Computed values

DD-r2SCANH gives Si$_{2}$O$_{3}$(SO$_{4}$) in C2 a DD-r²SCANH direct–fundamental gap difference E$_{g}$,dir − E$_{g}$ of 0.09 eV. DD-r2SCANH with spin-orbit coupling predicts that TaBr4 in C2/m has a DD-r²SCANH direct–fundamental gap difference E$_{g}$,dir − E$_{g}$ of 0.03 eV.